When In on the Zn site in ZnMgSi2O6 (C2/c) (on 1 of 4 sublattice sites) is calculated with r²SCAN, the calculated widest gap near the Fermi level is 3.312 eV and the calculated gap between filled and empty levels is 0.265 eV.
We ran HSE06 on Ni substituting for Al (6-fold site) in Al2SiO5 (Pnnm) (1 in 8) and found that its calculated widest gap near the Fermi level is 2.966 eV, its calculated gap between filled and empty levels is 2.966 eV, its net spin moment of the cell is 1 μB and its largest spin moment on one atom is 0.929 μB. Experimentally, undoped Al2SiO5 (andalusite, Pnnm) has a band gap of 9.2 eV (300 K, normal-incidence specular reflectance).